First-principles data

Crystal  Case  Method  Remark  Result
parallel bilayer of CdI2-type ZnBr2 on SnS2 sliding from AbC AbC to AbC BcA stacking  atomic planes listed from the bottom, A/B/C for anions, layers strained to share one in-plane unit cell  r2SCAN+rVV10  not checked against measurements; the shear stress is rough  peak interlayer shear stress (out of AbC AbC stacking) 269 MPa
parallel-aligned MoS2 bilayer undergoing in-plane interlayer translation from AbA BcB to AbA CaC registry  -2% in-plane biaxial strain, sites labeled bottom to top, uppercase for anions and lowercase for cations  rev-vdW-DF2  not checked against measurements  peak interlayer shear stress 507 MPa
antiparallel bilayer of GaSe-type AlSe on HfSe2 sliding from AbC AccA to AbC BaaB stacking  atomic planes listed from the bottom, A/B/C for anions, layers strained to share one in-plane unit cell  LDA  not checked against measurements  peak interlayer shear stress (out of AbC AccA stacking) 408 MPa
antiparallel bilayer of H-WTe2 on PtS2 sliding from AbC AcA to AbC BaB stacking  atomic planes listed from the bottom, A/B/C for anions, layers strained to share one in-plane unit cell  LDA  not checked against measurements  peak interlayer shear stress (out of AbC AcA stacking) 1119 MPa
a bilayer of GaSe-type GaInS2 (S-In-Ga-S from the bottom) on ZrS2 sliding from AbC AbbA to AbC BccB stacking  sites lettered from the bottom, anions in capitals, strained to a common lattice  LDA  not checked against measurements  peak interlayer shear stress (out of AbC AbbA stacking) 434 MPa